Simulation summary

With HSE12s, we obtain for Ge4 Ni1 Pd5 (No. 6) (+1.5% uniaxial strain along [100], other dimensions held) a theoretical E_gap of 0.00 eV. With DFT (r2SCAN), we obtain for Cu5 Ni4 Sn3 (No. 156) (+1% biaxial strain in the (11-20) plane) a theoretical E_gap of 0.00 eV. Calculations on B2 In2 N5 Sc1 (No. 8) (on the lattice of In2AlB2N5) with hybrid DFT (HSE06) yield a theoretical E_gap of 2.65 eV. Calculations on I1 N1 Sr2 (No. 166) with TASK yield a theoretical E_gap of 3.08 eV. Calculations on La2 O4 Rb1 Tl1 (No. 187) with DSH yield a theoretical E_gap of 3.71 eV. With r2SCAN+SOC, we obtain for Ni1 Pd1 Se2 (No. 58) a theoretical E_gap of 0.00 eV. Calculations on Ir2 Pd3 Ru1 Si3 (No. 46) with TM yield a theoretical E_gap of 0.00 eV. With OFR2, we obtain for As2 Ga1 In5 Sb4 (No. 6) (-0.5% uniaxial strain along [010]) a theoretical E_gap of 0.00 eV. With LDA+U, we obtain for F12 Fe1 Mn3 Sn2 (No. 5) a theoretical E_gap of 1.98 eV. Calculations on Al3 La2 Zn5 (No. 115) with SOGGA yield a theoretical E_gap of 0.00 eV. With DFT-PBEsol, we obtain for TaCo3Si5 (I-4m2) a theoretical E_gap of 0.00 eV. With SCAN+rVV10, we obtain for ordered Zn0.5Cd0.5O2 (No. 14) a theoretical E_gap of 2.32 eV.